First-principles data

HSEsol predicts that the (110) surface of CdSiBi2 in I-42d (4.6 Å film) has a calculated E_gap of 0.8 eV. DFT (PBE) gives sodium tetraselenophosphate in No. 114 a lattice parameter a of 7.357 angstrom, a lattice constant c of 7.429 angstrom, a crystal density of 3.435 g/cm3, an average nearest-neighbor distance ⟨d_NN⟩ of 2.527 angstrom and a shortest interatomic contact of 2.243 angstrom. DFT (PBEsol) predicts that Mg2VBr6 in No. 162 has a shear modulus (VRH average) of 22.61 GPa, an E_VRH of 58.01 GPa, an elastic stiffness constant C11 of 72.09 GPa, an elastic stiffness constant C12 of 30.13 GPa and an elastic stiffness constant C13 of 32.01 GPa. r2SCAN meta-GGA predicts that a neutral Cd vacancy (next to 3 S and 1 Se) in Cd2SSe in P3m1 (32-atom cell, from the pure elements) has a defect formation energy of 4.3 eV. r²SCAN+D3(BJ) gives the (110) zinc-blende boron phosphide surface (9.6-Å-thick slab) an electron affinity χ of 5.0 eV. optB86b-vdW predicts that the (100) Cd3SeS2 surface in No. 44 (10.4-Å-thick slab) has an ionization energy of 6.0 eV. DFT (PBEsol) gives tungsten replacing tantalum (WTa) in zircon-type BTaO4 (1-in-6 replacement) a calculated widest band gap in the vicinity of the Fermi level of 2.487 eV and a calculated gap between the highest occupied and lowest unoccupied levels of 0.602 eV. HSE06 hybrid DFT gives 2H-molybdenum disulfide in No. 194 a calculated widest band gap in the vicinity of the Fermi level of 1.472 eV and a calculated gap between the highest occupied and lowest unoccupied levels of 1.472 eV. PBE+D3(BJ) predicts that MoSTe in Cm has a V/N of 21 Å3/atom. DFT-LDA gives a (10-10) film of InN (about 12 Å thick, with Al for the outermost In) an electron affinity χ of 5.0 eV. DFT (PBEsol) predicts that Cs5Sr2Sb3 in No. 139 has a directionally averaged hole effective mass (harmonic mean) of 0.589 m0, a shear modulus (VRH average) of 8.78 GPa, an E_VRH of 22.17 GPa, an elastic stiffness constant C11 of 28.34 GPa and an elastic stiffness constant C12 of 10.78 GPa. r2SCAN meta-GGA predicts that a sheet of Si3H (with Br for the outermost H) has an electron affinity χ of 4.4 eV. DFT (PBEsol) gives CrNbO4 in I41md a V/N of 11 Å3/atom. WC predicts that cubic rhenium trioxide in No. 221 (remark: doubtful) has a density of states N(E) averaged over approximately E_F ± 0.4 eV of 0.226 states/eV per atom. DFT (PBEsol) gives the (100) surface of Mg2CdO3 in C2/m (19.8 Å film) a calculated E_gap of 1.7 eV. r2SCAN meta-GGA gives a two-dimensional (2D) nanosheet of α-platinum dioxide in No. 164 (2L) a directionally averaged hole effective mass (harmonic mean) of 2.236 m0. DFT (PBE) gives Cd substituting for Ga in In3GaO6 in R3 (1 in 4) a calculated widest band gap in the vicinity of the Fermi level of 0.856 eV and a calculated gap between the highest occupied and lowest unoccupied levels of 0.000 eV. DFT (PBE) gives antimony replacing germanium (SbGe) in SiGeN2O in No. 4 (1-in-6 replacement) a ΔE_sub of 3.0 eV. r2SCAN meta-GGA gives the (010) ordered Zr0.5Ti0.5Si surface in No. 31 (13.5-Å-thick slab) a work function φ of 2.5 eV. r²SCAN+rVV10 predicts that a two-dimensional (2D) nanosheet of alpha-titanium nitride bromide (1-layer-thick film) has an ionization energy of 6.6 eV. r2SCAN meta-GGA gives Ge substituting for As in PtAs in P63/mmc (25% Ge) a lattice parameter a of 3.857 angstrom, a lattice constant c of 5.470 angstrom, an average of the 6 shortest interatomic distances from the doping site of 2.598 angstrom and a relative change in volume per atom of -1.064 %. HSE06@PBE predicts that the (110) K2RbCl3 surface in No. 139 (9.5-Å-thick slab) has a calculated E_gap of 6.1 eV. DFT-LDA gives P substituting for As (site 1 of 4) in GaAl5As6 in Pmm2 (1 in 12) a calculated widest band gap in the vicinity of the Fermi level of 1.299 eV and a calculated gap between the highest occupied and lowest unoccupied levels of 1.299 eV. HSE06@PBE predicts that a two-dimensional (2D) nanosheet of ordered Sn0.25Ge0.75S0.5Se0.5 in No. 6 (1-layer-thick film) (remark: doubtful) has an ionization energy of 5.1 eV.